{"compound": "ZB indium(III) phosphide", "system": "antimony substituting for indium (Sb_In), defect charge of 0", "method": "r2SCAN", "mean Bader charge on 4 P atoms at 2.7 Å from the defect centre [e]": -0.81, "mean Bader charge on 11 In atoms at 4.2 Å from the defect centre [e]": 0.82, "mean Bader charge on 3 P atoms at 4.8 Å from the defect centre [e]": -0.82, "Bader charge on a single P atom at 4.9 Å from the defect centre [e]": -0.82}
{"compound": "cubic carborundum", "space_group": "F-43m", "system": "P solute atom at an Si lattice site, coherent TB on (111),, rotation-type twin, total supercell charge +1", "method": "r2SCAN", "phosphorus Bader net charge at the nearest site to the fault plane [e]": 2.46, "distance between phosphorus and its closest atom, for P on the site nearest the fault plane [Å]": 1.824, "Bader charge on P in the bulk-like region far from the fault [e]": 2.50, "P nearest-neighbour distance far from the fault plane [Å]": 1.823}